formula	symmetry	method	result
Ni4GeSi3	R3	PET-OMat-S (machine-learned potential)	elastic constant C44 24.51 GPa; Poisson's ratio (Hill average) 0.402
trigonal ordered Mg1.5Zn0.5SiO4	P-3m1, No. 164	MACE-MPA-0+D3(BJ) (machine-learned potential)	elastic constant C44 67.35 GPa; Poisson's ratio (Hill average) 0.324; longitudinal speed of sound in a polycrystal 7.087 km/s; transverse speed of sound in a polycrystal 3.614 km/s; elastic Debye temperature 549.1 K
SnSiO4	I41/amd	SevenNet-0 (machine-learned potential)	elastic constant C44 83.33 GPa; Poisson's ratio (Hill average) 0.301; longitudinal speed of sound in a polycrystal 7.702 km/s; transverse speed of sound in a polycrystal 4.110 km/s; elastic Debye temperature 613.2 K
hexagonal Hf4Zr3Al	P-6m2, No. 187	SevenNet-0 (machine-learned potential)	elastic constant C44 15.22 GPa; highest zone-centre vibration of the computed cell 212.7 cm⁻¹; energy of mixing from HfZr and HfAl in the P-6m2 structure -48.98 meV/atom; Poisson's ratio (Hill average) 0.438; longitudinal speed of sound in a polycrystal 3.482 km/s; transverse speed of sound in a polycrystal 1.157 km/s